Computed values

Compound	Space group	Case	Theory	Result
rhombohedral ordered CdSe0.6Te0.4	R3m	-	GGA-PBEsol	volume 30.5 A^3/atom
orthorhombic ordered Cd0.6Hg0.4Te(100) surface	Imm2	thickness t = 9.2 Å	HSE06 hybrid DFT	IP 5.60 eV